HSE06 gives oxygen vacancy near the HfSiO₄/Si(001) interface (0.7 Å into a-HfSiO₄ from interface 2 (lower Si(001)/a-HfSiO₄ interface), site bonded to 2 Hf and 1 Si) (remark: one site in one model; one charge is only metastable; this method missed its lab check) an E(+1/0) − EV, with EV of Si of -0.12 eV, a depth of the (+1/0) transition level below the Si conduction band edge of 1.25 eV, a (+1/0) charge transition level above the a-HfSiO₄ VBM of 3.20 eV and a thermodynamic transition level (+1/0), energy below the conduction band minimum of amorphous HfSiO₄ of 2.70 eV.
HSE06-D3(BJ)//r2SCAN+rVV10 gives the etch step (*NH)SiF(CH3)2 + HCl(g) → *NH2 + SiClF(CH3)2(g) (HCl breaking the last Si-N back bond) on α-cristobalite SiO₂(101) surface with 4.9 single silanols/nm² (1.63 nm² supercell) (remark: not checked against measurements; a proton is already shared or passed in the adsorbed state) an adsorption energy E_ads before reaction (negative = exothermic) of -0.63 eV.